Simulation summary

Y3CuSnS7 [P63], holes by HSE06 + SOC -> Seebeck coefficient α for a doping density of 1e+18/cm³ at 600 K 651 uV/K, Seebeck coefficient α for a doping density of 1e+19/cm³ at 600 K 453 uV/K, Seebeck coefficient α for a doping density of 1e+20/cm³ at 600 K 259 uV/K, Seebeck coefficient α for a doping density of 1e+21/cm³ at 600 K 88 uV/K
Sr2VN3 [C2/c], electrons by HSE06 + SOC -> Seebeck coefficient α for a doping density of 1e+18/cm³ at 600 K -605 uV/K, Seebeck coefficient α for a doping density of 1e+19/cm³ at 600 K -408 uV/K, Seebeck coefficient α for a doping density of 1e+20/cm³ at 600 K -219 uV/K, Seebeck coefficient α for a doping density of 1e+21/cm³ at 600 K -74 uV/K
wolframite-type magnesium molybdate, electron transport by HSE06 + SOC -> Seebeck coefficient α for a doping density of 1e+18/cm³ at 600 K -688 uV/K, Seebeck coefficient α for a doping density of 1e+19/cm³ at 600 K -490 uV/K, Seebeck coefficient α for a doping density of 1e+20/cm³ at 600 K -296 uV/K, Seebeck coefficient α for a doping density of 1e+21/cm³ at 600 K -133 uV/K
Ca2Pt3O8 [R-3m], holes by HSE06 + SOC -> Seebeck coefficient α for a doping density of 1e+18/cm³ at 600 K 732 uV/K, Seebeck coefficient α for a doping density of 1e+19/cm³ at 600 K 534 uV/K, Seebeck coefficient α for a doping density of 1e+20/cm³ at 600 K 337 uV/K, Seebeck coefficient α for a doping density of 1e+21/cm³ at 600 K 149 uV/K
AgAuGa2Te4 [I-4], holes by HSE06 + SOC -> Seebeck coefficient α for a doping density of 1e+18/cm³ at 600 K 493 uV/K, Seebeck coefficient α for a doping density of 1e+19/cm³ at 600 K 306 uV/K, Seebeck coefficient α for a doping density of 1e+20/cm³ at 600 K 149 uV/K, Seebeck coefficient α for a doping density of 1e+21/cm³ at 600 K 57 uV/K
TlTbS2 [R-3m], holes by HSE06 -> Seebeck coefficient α for a doping density of 1e+18/cm³ at 600 K 456 uV/K, Seebeck coefficient α for a doping density of 1e+19/cm³ at 600 K 262 uV/K, Seebeck coefficient α for a doping density of 1e+20/cm³ at 600 K 102 uV/K
MgZnTe2 [Pmn21], holes by r²SCAN + SOC -> Seebeck coefficient α for a doping density of 1e+18/cm³ at 600 K 592 uV/K, Seebeck coefficient α for a doping density of 1e+19/cm³ at 600 K 395 uV/K, Seebeck coefficient α for a doping density of 1e+20/cm³ at 600 K 209 uV/K, Seebeck coefficient α for a doping density of 1e+21/cm³ at 600 K 70 uV/K
calcium diamide [P2_1/c, #14], positive charge carriers (holes) by r²SCAN + SOC -> Seebeck coefficient α for a doping density of 1e+18/cm³ at 600 K 786 uV/K, Seebeck coefficient α for a doping density of 1e+19/cm³ at 600 K 588 uV/K, Seebeck coefficient α for a doping density of 1e+20/cm³ at 600 K 391 uV/K, Seebeck coefficient α for a doping density of 1e+21/cm³ at 600 K 200 uV/K
La2O3 [R-3c], electrons by r²SCAN + SOC -> Seebeck coefficient α for a doping density of 1e+18/cm³ at 600 K -542 uV/K, Seebeck coefficient α for a doping density of 1e+19/cm³ at 600 K -346 uV/K, Seebeck coefficient α for a doping density of 1e+20/cm³ at 600 K -171 uV/K, Seebeck coefficient α for a doping density of 1e+21/cm³ at 600 K -94 uV/K
alpha-calcium pentafluoroaluminate, positive charge carriers (holes) by r²SCAN + SOC (remark: The holes are so heavy that they may hop rather than move in bands, which the calculation assumes) -> Seebeck coefficient α for a doping density of 1e+18/cm³ at 600 K 847 uV/K, Seebeck coefficient α for a doping density of 1e+19/cm³ at 600 K 649 uV/K, Seebeck coefficient α for a doping density of 1e+20/cm³ at 600 K 451 uV/K, Seebeck coefficient α for a doping density of 1e+21/cm³ at 600 K 254 uV/K
hexagonal trisodium phosphide [P6_3/mmc, #194], electron transport by HSE06 + SOC -> Seebeck coefficient α for a doping density of 1e+18/cm³ at 600 K -331 uV/K, Seebeck coefficient α for a doping density of 1e+19/cm³ at 600 K -152 uV/K, Seebeck coefficient α for a doping density of 1e+20/cm³ at 600 K -49 uV/K
Sr3Zn2P4 [C2/m], electrons by HSE06 + SOC -> Seebeck coefficient α for a doping density of 1e+18/cm³ at 600 K -28 uV/K, Seebeck coefficient α for a doping density of 1e+19/cm³ at 600 K -248 uV/K, Seebeck coefficient α for a doping density of 1e+20/cm³ at 600 K -168 uV/K, Seebeck coefficient α for a doping density of 1e+21/cm³ at 600 K -31 uV/K